Simulation summary

optB88-vdW on rev-vdW-DF2 geometries gives an ordered monolayer of the alcohol C4H10O (R-OH → RO* + ½ H2, R = butyl) on bare (0001)-oriented cobalt surface (remark: not checked against measurements; a small difference, which magnifies errors) a reaction energy per added molecule (on going from 3.81 to 4.76 per nm², negative if favourable) of -0.8 eV and a reaction energy per added molecule (on going from 4.76 to 5.44 per nm², negative if favourable) of -0.6 eV.
rev-vdW-DF2//r2SCAN+rVV10 predicts that an inhibitor layer of trimethylamine (bound by NMe3 → NMe3*) on amorphous HfO2 surface with an OH density of 6.7 nm⁻² (supercell area of 1.19 nm²) (remark: r2SCAN+rVV10 missed its lab check on layers' densities and losses; one patch of a glass that a learned potential made; this layer may not form) has a reaction energy per added molecule (from 0 to 0.8 per nm²) of -1.00 eV.
RPBE//r2SCAN+rVV10 predicts that an inhibitor layer of 1,2,4-triazole (bound by triazole → C2H2N3* + ½ H2) on Cu (111), bare (supercell area of 1.48 nm²) (remark: r2SCAN+rVV10 missed its lab check on layers' densities and losses) has a reaction energy per added molecule (from 0 to 0.7 per nm²) of 0.11 eV, a reaction energy per added molecule (from 0.7 to 1.3 per nm²) of 0.32 eV, a reaction energy per added molecule (from 1.3 to 2 per nm²) of 0.32 eV, a reaction energy per added molecule (from 2 to 2.7 per nm²) of 0.30 eV, a reaction energy per added molecule (from 2.7 to 3.4 per nm²) of 0.21 eV and a reaction energy per added molecule (from 3.4 to 4 per nm²) of 0.29 eV.
HSE06-D3(BJ)//r2SCAN+rVV10 predicts that an inhibitor layer of aniline (bound by aniline + OH* → C6H6N* + H2O) on amorphous TiO2 surface with an OH density of 4.1 nm⁻² (supercell area of 1.46 nm²) (remark: r2SCAN+rVV10 missed its lab check on layers' densities and losses; one patch of a glass that a learned potential made) has a reaction energy per added molecule (from 0 to 0.7 per nm²) of -0.20 eV, a reaction energy per added molecule (from 0.7 to 1.4 per nm²) of 0.14 eV and a reaction energy per added molecule (from 1.4 to 2 per nm²) of 0.18 eV.
rev-vdW-DF2 gives an ordered monolayer of the alcohol C12H26O (R-OH → RO* + ½ H2, R = dodecyl) on bare (110)-oriented molybdenum surface (remark: not checked against measurements; a small difference, which magnifies errors) a reaction energy per added molecule (on going from 3.58 to 4.09 per nm², negative if favourable) of -2.4 eV and a reaction energy per added molecule (on going from 4.09 to 4.77 per nm², negative if favourable) of -2.1 eV.
rev-vdW-DF2 predicts that an ordered monolayer of the carboxylic acid C5H10O2 (R-COOH → RCOO* + H*, R = butyl, H* on a surface anion) on clean Cu2O(111) surface (remark: not checked against measurements; a non-stoichiometric surface may be more stable; a small difference, which magnifies errors; at one density or more, not every molecule is bonded to the surface; at one density or more, protons moved, so the layer isn't quite the equation's product; at one density or more, includes a rearrangement of the surface) has a reaction energy per added molecule (on going from 3.23 to 4.84 per nm², negative if favourable) of -1.0 eV.
rev-vdW-DF2//r2SCAN+rVV10 predicts that an inhibitor layer of (diethylamino)trimethylsilane (bound by SiMe3(NEt2) → SiC7H18N* + ½ H2) on Ru (0001), bare (supercell area of 1.57 nm²) (remark: r2SCAN+rVV10 missed its lab check on layers' densities and losses) has a reaction energy per added molecule (from 1.3 to 1.9 per nm²) of -0.88 eV.
r2SCAN+rVV10 gives an inhibitor layer of methanethiol (bound by MeSH → CH3S* + ½ H2) on clean TiN(100) (supercell area of 1.78 nm²) (remark: this method missed its lab check on layers' densities and losses; its electronic state is in doubt) a reaction energy per added molecule (from 3.9 to 5 per nm²) of -1.18 eV, a reaction energy per added molecule (from 5 to 5.6 per nm²) of -1.14 eV, a reaction energy per added molecule (from 5.6 to 6.2 per nm²) of -0.48 eV and a reaction energy per added molecule (from 6.2 to 6.7 per nm²) of -0.27 eV.
optB88-vdW on rev-vdW-DF2 geometries predicts that an ordered monolayer of the phosphonic acid C4H11O3P (R-PO(OH)2 → RPO3H* + H*, R = butyl, H* on a surface anion) on bare wurtzite ZnO(10-10) (remark: not checked against measurements; a small difference, which magnifies errors; at one density or more, a proton has passed between the heads, so the equation gives their average form) has a reaction energy per added molecule (on going from 2.98 to 3.98 per nm², negative if favourable) of -2.3 eV.
r2SCAN+rVV10 on rev-vdW-DF2 geometries gives an ordered monolayer of the thiol C8H18S (R-SH → RS* + ½ H2, R = octyl) on bare Pt(111) (remark: not checked against measurements; a small difference, which magnifies errors) a reaction energy per added molecule (on going from 3.75 to 4.28 per nm², negative if favourable) of -1.6 eV and a reaction energy per added molecule (on going from 4.28 to 5.00 per nm², negative if favourable) of -1.4 eV.
rev-vdW-DF2//r2SCAN+rVV10 gives an inhibitor layer of acetic acid (bound by AcOH + OH* → C2H3O2* + H2O) on amorphous Ta2O5 surface with an OH density of 4.7 nm⁻² (supercell area of 1.27 nm²) (remark: r2SCAN+rVV10 missed its lab check on layers' densities and losses; one patch of a glass that a learned potential made; the slab has a lower form) a reaction energy per added molecule (from 0 to 0.8 per nm²) of -0.48 eV, a reaction energy per added molecule (from 0.8 to 1.6 per nm²) of -0.47 eV, a reaction energy per added molecule (from 1.6 to 2.4 per nm²) of -0.17 eV, a reaction energy per added molecule (from 2.4 to 3.1 per nm²) of -0.06 eV and a reaction energy per added molecule (from 3.1 to 3.9 per nm²) of -0.01 eV.
optB88-vdW on rev-vdW-DF2 geometries predicts that an ordered monolayer of the carboxylic acid C9H18O2 (R-COOH → RCOO* + ½ H2, R = octyl) on bare (111)-oriented gold surface (remark: not checked against measurements; without the herringbone reconstruction; a small difference, which magnifies errors) has a reaction energy per added molecule (on going from 3.92 to 4.58 per nm², negative if favourable) of -0.9 eV and a reaction energy per added molecule (on going from 4.58 to 5.49 per nm², negative if favourable) of -1.1 eV.